Computed values

Crystal & Case & Functional & Remark & Result \\
\hline
clean W(110) & reaction HfCp2Me2 → Hf(C5H5)2Me* + Me* (HfCp2Me2 = bis(cyclopentadienyl)dimethylhafnium) at a full inhibitor layer of 3-hexyne (bound by hexyne → C6H9* + ½ H2; 3.4 per nm²), less one molecule per cell,, A = 1.48 nm², P = 10 Pa & transition-state theory on rev-vdW-DF2//r2SCAN+rVV10 & not checked against measurements; from a constrained structure, not a true saddle; other bonds change too; with estimated vibrations & log10 of the rate constant of the reverse reaction in s⁻¹ at 250 °C 0.2 \\
bare Mo(110) & reaction Mo(CO)6 → Mo(CO)5* + CO* at a full inhibitor layer of trimethylamine (bound by NMe3 → C3H8N* + ½ H2; 3.3 per nm²), less one molecule per cell,, 1.54 nm² cell, gas at 10 Pa & transition-state theory on optB88-vdW//r2SCAN+rVV10 & not checked against measurements; from a constrained structure, not a true saddle; the inhibitors move aside, over an unknown barrier; with estimated vibrations & log10 of the rate constant of the reverse reaction in s⁻¹ at 250 °C 9.0; lg of the reactive collision probability at the surface at 250 °C 0.0 \\
clean Ru(0001) & reaction TiBr4 → TiBr3* + Br*, A = 1.01 nm², P = 10 Pa & transition-state theory on r2SCAN+rVV10 & this method missed its lab check on sticking probabilities; a higher saddle may lie on the way; other bonds change too & log10 of the rate constant of the reverse reaction in s⁻¹ at 250 °C 9.8 \\
clean Cu(111) & reaction HfCp(NMe2)3 → C11H22HfN3* + H* (by C-H scission; HfCp(NMe2)3 = (cyclopentadienyl)tris(dimethylamido)hafnium) at a full inhibitor layer of methanethiol (bound by MeSH → CH3S* + ½ H2; 6.1 per nm²), less one molecule per cell,, A = 1.48 nm², P = 10 Pa & transition-state theory on optB88-vdW//r2SCAN+rVV10 & not checked against measurements; a product has no bond to the surface, and might desorb; an unconfirmed saddle; the inhibitors move aside, over an unknown barrier; with estimated vibrations & log10 of the rate constant of the reverse reaction in s⁻¹ at 250 °C 11.6 \\
a-Si$_3$N$_4$ slab terminated by NH$_2$ (4.3 nm⁻²) and NH (4.3 nm⁻²) & reaction N-H* + Mo(NtBu)2(NMe2)2 → N-Mo(NtBu)2(NMe2)* + HNMe2 (Mo(NtBu)2(NMe2)2 = bis(tert-butylimido)bis(dimethylamido)molybdenum) at a full inhibitor layer of butanal (bound by butanal → C4H8O*; 0.9 per nm²), A = 1.16 nm², P = 10 Pa & transition-state theory on rev-vdW-DF2//r2SCAN+rVV10 & not checked against measurements; its edge-sharing tetrahedra may be unusually reactive; one patch of a glass that a learned potential made; the slab has a lower form; with estimated vibrations & log10 of the rate constant of the reverse reaction in s⁻¹ at 250 °C 9.1; lg of the reactive collision probability at the surface at 250 °C -6.4 \\
TiN (100), bare & reaction Ru(tmm)(CO)3 → Ru(tmm)(CO)2* + CO* (Ru(tmm)(CO)3 = tricarbonyl(trimethylenemethane)ruthenium) at a full inhibitor layer of benzenethiol (bound by PhSH → C6H5S* + ½ H2; 2.8 per nm²), less one molecule per cell,, A = 1.78 nm², P = 10 Pa & transition-state theory on r2SCAN+rVV10 & not checked against measurements; a spectator ligand has slipped on or left its metal; an unconfirmed saddle; with estimated vibrations & log10 of the rate constant of the reverse reaction in s⁻¹ at 250 °C -1.7 \\
a-SiO$_2$ (4.1 OH/nm²) & reaction O-H* + Ru(acac)3 → O-Ru(acac)2* + Hacac (Ru(acac)3 = tris(acetylacetonato)ruthenium) at a full inhibitor layer of acetic acid (bound by AcOH + OH* → C2H3O2* + H2O; 3.4 per nm²), A = 1.45 nm², P = 10 Pa & transition-state theory on r2SCAN+rVV10 & not checked against measurements; an unconfirmed saddle; one patch of a glass that a learned potential made; the slab has a lower form; with estimated vibrations & log10 of the rate constant of the reverse reaction in s⁻¹ at 250 °C 8.4; lg of the reactive collision probability at the surface at 250 °C -20.5 \\
a-TiO$_2$ (4.1 OH/nm²) & reaction O-H* + MoO2Cl2 → O-MoO2Cl* + HCl at a full inhibitor layer of 3-hexyne (bound by hexyne + H* → C6H11*; 2.7 per nm²), less one molecule per cell,, A = 1.46 nm², P = 10 Pa & transition-state theory on HSE06-D3(BJ)//r2SCAN+rVV10 & not checked against measurements; an unconfirmed saddle; one patch of a glass that a learned potential made; with estimated vibrations & log10 of the rate constant of the reverse reaction in s⁻¹ at 400 °C 12.8; lg of the reactive collision probability at the surface at 400 °C 0.0 \\